First-principles data

* monoclinic Pt2Pd5 (C2/m, no. 12), (001)-oriented surface, thickness t = 12.2 Å: r²SCAN+SOC average DOS within approximately ±0.2 eV of the Fermi level 1.645 states/eV per atom
* SrScIn (P4/nmm), (100) surface, 7.4 Å film: rMS-RPBEl average DOS within approximately ±0.2 eV of the Fermi level 0.939 states/eV per atom
* tetragonal Zr2TiNi (P4mm, no. 99), (110)-oriented surface, thickness t = 6.5 Å: DFT (r2SCAN) average DOS within approximately ±0.2 eV of the Fermi level 1.312 states/eV per atom
* tetragonal LaIrRhAs2 (P4/nmm, no. 129), (100)-oriented surface, thickness t = 4.3 Å: DFT-PBEsol average DOS within approximately ±0.2 eV of the Fermi level 0.421 states/eV per atom
* Zr4PtCu, (100)-oriented film, ~10 Å thick, outermost Zr replaced by Ti: DFT (r2SCAN) average DOS within approximately ±0.2 eV of the Fermi level 1.231 states/eV per atom
* Mn2NiAl3 (P4/mmm), (110) surface, 3.9 Å film: DFT (r2SCAN) (remark: doubtful) average DOS within approximately ±0.2 eV of the Fermi level 0.515 states/eV per atom, spin polarization near EF -13.11 %
* tetragonal CrNi4 (I4/m, no. 87), (001)-oriented surface, thickness t = 6.9 Å: DFT (r2SCAN) average DOS within approximately ±0.2 eV of the Fermi level 1.392 states/eV per atom, spin polarization near EF -18.54 %, maximum spin magnetic moment on a single atom 3.681 Bohr magnetons
* orthorhombic Ag2CuAl4 (Imm2, no. 44): r²SCAN+D3(BJ) average DOS within approximately ±0.2 eV of the Fermi level 0.328 states/eV per atom
* orthorhombic TiV3 (Cmcm, no. 63): DFT (r2SCAN) average DOS within approximately ±0.2 eV of the Fermi level 1.543 states/eV per atom
* monoclinic Ag8Zn2Ga (C2/m, no. 12), (110)-oriented surface, thickness t = 7.8 Å: HSEsol average DOS within approximately ±0.2 eV of the Fermi level 0.242 states/eV per atom
* Co2Hf3Si4 (C2/m): HSE03 average DOS within approximately ±0.2 eV of the Fermi level 0.392 states/eV per atom
* trigonal TiNb2Ru3 (P-3m1, no. 164), (11-20)-oriented surface, thickness t = 8.8 Å: HSEsol (remark: doubtful) average DOS within approximately ±0.2 eV of the Fermi level 0.448 states/eV per atom
* tetragonal CoPt (P4/nmm, no. 129), (001)-oriented surface, thickness t = 7.2 Å: DFT (LDA) average DOS within approximately ±0.2 eV of the Fermi level 1.266 states/eV per atom, spin polarization near EF -45.35 %, maximum spin magnetic moment on a single atom 1.757 Bohr magnetons
* Zr8Sn, (110)-oriented film, approximately 14 Å thick, {100} in cubic notation, with titanium replacing the outermost zirconium: HSEsol average DOS within approximately ±0.2 eV of the Fermi level 0.637 states/eV per atom, spin polarization near EF 8.93 %, maximum spin magnetic moment on a single atom 1.560 Bohr magnetons
* tetragonal Fe3Co4 (I4/mmm, no. 139), (001)-oriented surface, thickness t = 9.8 Å: AM05 average DOS within approximately ±0.2 eV of the Fermi level 0.539 states/eV per atom, spin polarization near EF -39.34 %, maximum spin magnetic moment on a single atom 2.645 Bohr magnetons
* tetragonal MoPd8 (I4/mmm, no. 139), (100)-oriented surface, thickness t = 8.2 Å: DFT-PBEsol average DOS within approximately ±0.2 eV of the Fermi level 1.205 states/eV per atom
* TiCo2P2 (P-3m1), (11-20) surface, 5.4 Å film: DFT (r2SCAN) average DOS within approximately ±0.2 eV of the Fermi level 0.998 states/eV per atom
* tetragonal Ti4CuGa5 (P4/m, no. 83), (110)-oriented surface, thickness t = 13.1 Å: DFT (r2SCAN) average DOS within approximately ±0.2 eV of the Fermi level 0.673 states/eV per atom
* orthorhombic Au2Ag3Cu2 (Cmmm, no. 65), (110)-oriented surface, thickness t = 12.0 Å: HSE03 average DOS within approximately ±0.2 eV of the Fermi level 0.233 states/eV per atom
* orthorhombic Mn6Co5Ni (Immm, no. 71), (001)-oriented surface, thickness t = 12.0 Å: DFT-PBEsol average DOS within approximately ±0.2 eV of the Fermi level 1.077 states/eV per atom, spin polarization near EF 33.34 %, maximum spin magnetic moment on a single atom 3.314 Bohr magnetons
* orthorhombic AuAg4Al (Cmmm, no. 65), (010)-oriented surface, thickness t = 6.3 Å: r²SCAN+SOC (remark: doubtful: the k-mesh, or the interpolation on it, may be too coarse) average DOS within approximately ±0.2 eV of the Fermi level 0.397 states/eV per atom
* YMn2Ga4 (I4/mmm): TM average DOS within approximately ±0.2 eV of the Fermi level 0.640 states/eV per atom, spin polarization near EF -18.23 %, maximum spin magnetic moment on a single atom 2.817 Bohr magnetons
* Ni3P, (001)-oriented film, around 10 Å in thickness: DFT (r2SCAN) average DOS within approximately ±0.2 eV of the Fermi level 0.575 states/eV per atom
* hexagonal Pt2Cu (P63/mmc, no. 194), (0001)-oriented surface, thickness t = 19.7 Å: PBEsol+SOC (remark: doubtful) average DOS within approximately ±0.2 eV of the Fermi level 0.976 states/eV per atom
* tetragonal Pd2In3 (P4/mbm, no. 127), (100)-oriented surface, thickness t = 7.3 Å: hybrid DFT (HSE06) average DOS within approximately ±0.2 eV of the Fermi level 0.427 states/eV per atom
* TaNb8 (I4/mmm): DFT (LDA) average DOS within approximately ±0.2 eV of the Fermi level 1.486 states/eV per atom
* Hf2CSb (P63/mmc): hybrid DFT (HSE06) average DOS within approximately ±0.2 eV of the Fermi level 0.380 states/eV per atom
* Hf2Zr2TiN5 (I4mm), (110) surface, 4.5 Å film: DFT-PBEsol average DOS within approximately ±0.2 eV of the Fermi level 0.488 states/eV per atom
* orthorhombic TiRh5 (Cmmm, no. 65), (100)-oriented surface, thickness t = 7.6 Å: DFT (r2SCAN) average DOS within approximately ±0.2 eV of the Fermi level 1.264 states/eV per atom
* HfTaCN (P3m1), (11-20) surface, 7.7 Å film: EV93 average DOS within approximately ±0.2 eV of the Fermi level 0.485 states/eV per atom
* HfZrCu3 (Cmcm): DFT (r2SCAN) average DOS within approximately ±0.2 eV of the Fermi level 0.687 states/eV per atom
* trigonal Ta2NiS4 (P-3m1, no. 164): v2-sregTM average DOS within approximately ±0.2 eV of the Fermi level 0.415 states/eV per atom, spin polarization near EF -9.17 %, maximum spin magnetic moment on a single atom 0.872 Bohr magnetons